Calculated properties

When Ga on the N site in hexagonal gallium nitride (total magnetic moment 1 μB for q = +3 and 2 μB for q = +2, metastable configuration at q = +2) is calculated with DD-r2SCAN (remark: one charge is never the lowest (negative U); one vibration describes it poorly; from an extrapolated curve; such barriers missed their lab check, and real ones can be far lower), the electron capture barrier Eb (classical, CCD, initial charge state q = +3) is 0.54 eV. We ran LAK + Boltzmann transport with a constant mean free path on MgAg2Zn (space group Fm-3m) (r²SCAN geometry) (remark: the same calculation in r2SCAN missed its lab check) and found that its apparent charge-carrier density from the modulus of the mean Hall constant at 295 K is 10.9 ×10²² cm⁻³ and its Hall mobility per nanometre of carrier mean free path (T = 295 K) is 0.654 cm²/Vs. When the band of the wag of SiH2 bonded to C and Ge (mixed with the rock of CH3 bonded to Si; Si-C stretch of CH3 bonded to Si; one mode per cell) at the reacting site after the step SiH3CH3(g) → SiH2CH3* + H* (at two bonded surface atoms (bare Ge and bare Ge)) on Ge(110) covered with hydrogen except at the reacting site (1.4 nm² supercell) is calculated with r2SCAN+rVV10 (remark: the product may have lower forms), the harmonic frequency is 669 cm^-1 and the harmonic vibrational frequency upon H-to-D isotopic substitution is 492 cm^-1. When Fe(C6H6) → Fe + C6H6 (gas phase) is calculated with r2SCAN-D4//ωB97X-D3(BJ) (remark: not checked against measurements), the BDE at 0 K is 1.21 eV. When zinc-blende SiC (3C, F-43m) with 3.12% Ga substitution on the Si sublattice (1.5×10²¹ dopants/cm³) (periodically repeated neutral dopants, lattice constants fixed at the undoped r2SCAN values, no SOC) is calculated with LAK on r2SCAN geometries (remark: not checked against measurements), the valence-band shift ΔEv relative to the undoped crystal, aligned at the host cores is 0.147 eV, the band-unfolding weight of the VBM state is 87 %, the VBM weight on Ga is 4.9 %, the host-core-aligned shift of the conduction band minimum (CBM) with doping is 0.105 eV, the band-unfolding weight of the CBM state is 98 % and the Ga share of the CB edge is 2.1 %. We ran ωB97X-D3(BJ) on the gas-phase abstraction SiH2I2 + OH → SiHI2 + H2O and found that its change in entropy from reactants to products at 298 K and 1 bar is 14.4 J/(mol K) and its vibrational zero-point term in ΔrH is 9.3 kJ/mol. When Zn diffusion in bulk fcc Cu is calculated with PBEsol (remark: the same calculation in r2SCAN missed its lab check), the migration energy of the Zn–vacancy pair on Cu sites is 0.82 eV. When Te-doped tetragonal ZrO2 (P42/nmc) with 12.5% of the cation sites substituted (zero pressure, one Zr28Te4O64 SQS) is calculated with r2SCAN+rVV10 (remark: this method missed its lab check; the tetragonal cell is distorted, and is tetragonal only on average; the cell is held, and may deform if free), the direction-averaged clamped-strain static permittivity is 59.4, the lowest principal static κ at fixed strain is 21.3, the median principal value of the static relative permittivity tensor, constant strain is 59.1 and the maximum principal value of the clamped static dielectric tensor (constant strain) is 97.7. We ran r2SCAN+rVV10 on the reaction Hf(NMe2)4 → HfC8H24N4(H)* (in which the surface's O-H bond parts, with what it took from the surface in brackets; Hf(NMe2)4 = tetrakis(dimethylamido)hafnium) at a full inhibitor layer of benzenethiol (bound by PhSH + OH* → C6H5S* + H2O; 4.2 per nm²) on amorphous HfO2 with 6.7 OH/nm² (1.19 nm² surface unit cell) (remark: not checked against measurements; a product has no bond to the surface, and might desorb; one patch of a glass that a learned potential made; other bonds change too) and found that its energy change of reaction from isolated reactants to adsorbed products is -0.19 eV. We ran r2SCAN ΔSCF on an O atom (neighbours Ga at 1.90 Å (which has 4 O), In at 2.11 Å (5 O), In at 2.13 Å (5 O); 2.66 Å from the defect) at an O vacancy holding one H (charge -1; as H on metal; the missing O was bonded to 1 In, 1 Ga and 1 Zn; nearest metals In at 1.8 Å, Zn at 1.9 Å, Ga at 2.1 Å, In at 2.7 Å and In at 3.5 Å) in amorphous InGaZnO4 (a-InGaZnO4) (remark: not checked against measurements; a learned potential made the glass; it may ionize in a larger cell; metals trap two of the electrons, and in HSE06 such forms are almost never as stable as charge +1; without the cell's charged background, about 0.2 eV higher per unit of positive charge) and found that its EB(O 1s) − ⟨EB(O 1s, defect-free film)⟩ is 0.16 eV. When hexagonal ZnO (P63mc) in which F substitutes for 2.08% of the O (dopant concentration 8.8×10²⁰ cm⁻³) (periodically repeated neutral dopants, lattice constants fixed at the undoped r2SCAN values, no SOC) is calculated with r2SCAN (remark: the same calculation in HSE06 missed its lab check), the theoretical Δ(EC − EV) on doping for the host-like band edges is -0.041 eV. We ran r2SCAN+rVV10 on the reaction Ga* + 3 F* + 3 HI(g) → Ga vacancy + GaI3(g) + 3 HF(g) at a top Ga atom (originally bonded to 5 F) on (01-12) GaF3 at the fivefold site (surface unit cell of 2.01 nm²) (remark: this method missed its lab check on which materials etch) and found that its net reaction energy per atom removed is 3.03 eV. When a surface O atom (bonded to 2 H and 2 Al; donating an H bond to Br, donating 2 H bonds to O; level with the adsorbate-free surface's top heavy atom) beside reacted HBr (split into Br (with no bond to the surface) and H (on O)) on hydroxylated α-Al2O3(0001), with 15.3 bridging OH per nm² (coverage 0.73 per nm²) is calculated with r2SCAN+rVV10 (remark: other products may be lower), the d_min(O–H) is 0.99 angstrom, the O-H bond length (max) is 1.04 angstrom, the d_min(O–Al) is 1.90 angstrom, the O-Al bond length (max) is 2.11 angstrom, the shortest donated H-bond distance d(H···O) is 1.97 angstrom and the d(H···Br) of the donated H-bond is 1.94 angstrom. We ran PBEsol on interstitial N in a stack of amorphous HfO2 sandwiched between TiN(001) electrodes (distance to the outermost electrode plane 2.2 Å, interface 1, sheet density 8.6×10¹³ cm⁻²) (remark: one site in one model; the defect moves or rebonds away from this site; includes a wider rearrangement of the stack; not checked against measurements) and found that its defect formation energy at the electrode Fermi level, referenced to N2 molecules is -1.13 eV. When the aqueous cleavage of the Ti-O bond of Ti(OH)3-OTi(OH)3 (a cluster model of TiO2) by acid hydrolysis with H3O⁺ (3 further explicit waters, etchant at 1 mol/L, hydrolysis) is calculated with r2SCAN-D4/SMD//B3LYP-D4 (remark: this method missed its lab check; the change with temperature is unreliable; the metal has fewer neighbors than in many solids, so may react far more easily than its film; the metal may hold too few waters; ωB97M-V's barriers on metals are below measured ones; forms with a further bridge, which can be much lower, were left out), the log10 of the pseudo-first-order Eyring rate constant per bond in s⁻¹ at 80 °C and 1 mol/L etchant is 5.4 and the log10 of the pseudo-first-order Eyring rate constant per bond in s⁻¹ at 160 °C and 1 mol/L etchant is 4.5. When gaseous NO (10 Pa in N2 carrier gas at 100 Pa) is calculated with unimolecular rate theory on PBE0-D3(BJ) (remark: the same calculation in ωB97M-V missed its lab check on main-group rates), the log10 of the upper-bound overall first-order rate of one-step unimolecular decomposition in s⁻¹ at 100 °C is -81.0, the log10 of the upper-bound overall first-order rate of one-step unimolecular decomposition in s⁻¹ at 200 °C is -62.4, the log10 of the upper-bound overall first-order rate of one-step unimolecular decomposition in s⁻¹ at 300 °C is -50.4 and the log10 of the upper-bound overall first-order rate of one-step unimolecular decomposition in s⁻¹ at 400 °C is -41.9. We ran r2SCAN ΔSCF on an In atom (with a share of the trapped electrons; neighbours O at 2.13, 2.13 and 2.26 Å; nearest metal Zn at 2.71 Å; 2.75 Å from the defect) at interstitial H (charge -1; as a hydroxyl; nearest metals In at 2.5 Å, In at 2.6 Å, In at 2.8 Å, Zn at 2.8 Å and Ga at 3.0 Å) in amorphous phase of In-Ga-Zn-O with 1:1:2 cation stoichiometry (remark: not checked against measurements; a learned potential made the glass; metals trap two of the electrons, and in HSE06 such forms are almost never as stable as charge +1; includes a lasting rearrangement of the glass; without the cell's charged background, about 0.2 eV higher per unit of positive charge) and found that its EB(In 3d) − ⟨EB(In 3d, defect-free film)⟩ is -0.48 eV. When an O atom (bonded to 1 In and 3 Zn; 2.97 Å from the defect) at interstitial H (charge +1; as a hydroxyl; nearest metals Zn at 2.4 Å, Ga at 2.5 Å, Zn at 2.6 Å, Zn at 2.8 Å and Zn at 2.9 Å) in amorphous In-Ga-Zn oxide (In:Ga:Zn = 1:3:6) is calculated with LAK on r2SCAN geometries (remark: such values missed their lab check; a learned potential made the glass), the C_Q (e²qQ/h) of ¹⁷O is 2.82 MHz. When NaTaO3 perovskite (orthorhombic Pnma film, (001) epitaxy, isotropic in-plane strain 0%, pseudocubic axes b ≥ a) is calculated with PBEsol on r2SCAN+rVV10 geometries (remark: not checked against measurements), the mean Z*aa(O) is -3.13 e, the mean O BEC along b is -3.12 e and the avg. O Born effective charge (BEC, cc component) is -3.12 e. We ran r2SCAN on layered hexagonal (held flat) AlN with Ca on 8.33% of the cation sites and Si on 8.33% of the cation sites (stress-free, one quasi-random Al40Ca4Si4N48 cell) (remark: not checked against measurements) and found that its energy relative to the wurtzite phase is 254.9 meV per formula unit. We ran HSE06 on a Si dangling bond (backed by three Si, a model of the Pb1 centre) near the interface of SiO2 on Si(001) (model 2) (1.1 Å into the Si from interface 2) (remark: one site in one model; this method failed its lab check) and found that its Et − Ev (+1/0), Si is 0.06 eV, its EC − Et (+1/0, Si) is 1.07 eV, its Fermi level above the amorphous SiO2 VBM at which charge states +1 and 0 have equal formation energy is 3.79 eV, its trap depth below the conduction band of amorphous SiO2, +1/0 transition is 3.68 eV, its Et − Ev (0/-1), Si is 1.12 eV and its EC − Et (0/-1, Si) is 0.01 eV. When the reaction CH3C(CH2)CH2* + O* → tmm* + OH* on Mo(111) (tmm: trimethylenemethane) is calculated with optB88-vdW//rev-vdW-DF2 (remark: the same calculation in rev-vdW-DF2 missed its lab check), the transition-state energy relative to the separately adsorbed reactants is 0.86 eV. We ran r2SCAN on an In atom (with a share of the trapped electrons; neighbours O at 2.10, 2.16, 2.28 and 2.45 Å; nearest metal Ga at 2.55 Å; 4.36 Å from the defect) at an O vacancy holding one H (charge -1; as H on metal; the missing O was bonded to 1 In, 1 Ga and 1 Zn; nearest metals In at 2.0 Å, Zn at 2.1 Å, Ga at 2.6 Å, Ga at 3.2 Å and Zn at 3.5 Å) in amorphous In-Ga-Zn oxide (In:Ga:Zn = 1:2:1) (remark: a learned potential made the glass; metals trap two of the electrons, and in HSE06 such forms are almost never as stable as charge +1; includes a lasting rearrangement of the glass) and found that its additional s electron count in the atom's sphere compared with its defect-free value is 0.14. When gaseous hmds (name: bis(trimethylsilyl)aminyl radical) is calculated with ωB97M-V//ωB97X-D3(BJ), the EA (adiabatic) is 2.60 eV. When the aqueous [Ti(C6H5O3)(OH)3(H2O)] complex (distorted octahedral, singlet, ligand bound by 1 carbonyl O and 1 phenolic O; ligand, in any protonation state: maltolate) is calculated with ωB97M-V/SMD//B3LYP-D4 with no outer waters, the Ti partial atomic charge (IAO) is 1.47 e, the intrinsic atomic orbital charge on the maltolate ligand is -0.38 e, the ⟨q_IAO⟩ of the OH ligands is -0.41 e, the aqua ligand charge (IAO) is 0.13 e and the q_IAO(most positive H) is 0.429 e. When a substitutional Ba impurity at the Si site in 4H-silicon carbide (4H phase, silicon k position, q = -2, orientation-averaged, no scattering by free electrons or holes) is calculated with HSE06 (partly with r2SCAN force constants) + T-matrix and Boltzmann transport (remark: the same calculation in r2SCAN missed its lab check on dopants that give free carriers; the defect's scattering is probably a little low; from a small supercell, whose images affect the defect strongly), the defect concentration at which κ_latt(300 K) is 10% below its defect-free value is 1.5e+18 cm^-3 and the defect concentration at which κ_latt(300 K) is 50% below its defect-free value is 2.6e+19 cm^-3. When an O vacancy (charge +1; the missing O was bonded to 2 In and 2 Zn; nearest metals In at 1.7 Å, Zn at 2.0 Å, Zn at 2.3 Å, Ga at 3.0 Å and In at 3.1 Å) in amorphous In-Ga-Zn oxide (In:Ga:Zn = 1:1:4) is calculated with LAK on r2SCAN geometries (remark: not checked against measurements; a learned potential made the glass; this form is never the stable one in HSE06), the standard deviation of the full EPR spectrum due to In, Ga and H hyperfine splittings is 246.4 mT, the second-moment width √M2 of the full In, Ga and H ESR hyperfine envelope omitting the nucleus with the largest share of M2 is 6.8 mT and the effective fraction of the ~160-atom cell over which the spin is delocalised (participation ratio) is 0.064. When gadolinium-doped wurtzite AlN (33.3% of cation sites) ((0001) growth plane, +2% biaxial strain, disorder represented by a single quasi-random Al32Gd16N48 supercell) is calculated with r2SCAN (remark: the same calculation in r2SCAN+rVV10 missed its lab check), the high-frequency dielectric constant perpendicular to the c axis is 5.41 and the optical dielectric constant along the c-axis is 5.45. When Ruddlesden-Popper strontium orthotitanate is calculated with PBEsol (remark: the same calculation in r2SCAN+rVV10 missed its lab check), the total (electronic + ionic) dielectric constant (at 0 K) is 65.0. When amorphous indium zinc oxide (1:1 In:Zn) with one O replaced by F (EF at the CBM, chemical potentials referenced to ½F2 and ½O2) is calculated with HSE06 (relaxed in HSE06) (remark: a learned potential made the glass; not checked against measurements; the sites that gave a value needn't be typical; some sites trap no further electrons; some of its traps are shallow in r2SCAN, and may ionise in a larger cell), the site-to-site variation (standard deviation) of ΔHf for the defect with charge -1 is 1.17 eV. We ran r2SCAN+rVV10 on atomic S adsorbed on clean Ru(0001) (coverage of 0.99 × 10¹⁴ cm⁻²) and found that its distortion energy of the surface on adsorption is 0.21 eV, its interaction energy of the deformed adsorbate and surface is -6.24 eV, its ΔEc,nl on adsorption (nonlocal dispersion term) is -0.21 eV, its change in vibrational zero-point energy (ZPE) due to adsorption is 0.05 eV and its maximum adsorbate vibrational wavenumber (harmonic approximation) is 374 cm^-1. When Ga on B's site in BN (space group F-43m) is calculated with r2SCAN, the nearest-neighbour distance dNN of Ga (neighbour: N), charge 0 is 1.79 angstrom and the Ga dopant offset from the lattice site at q = 0 is 0.00 angstrom.